With r2SCAN, we obtain for Ca3Ni4Ge4 (I-43m, cubic) a bulk modulus B_0 of 96 GPa.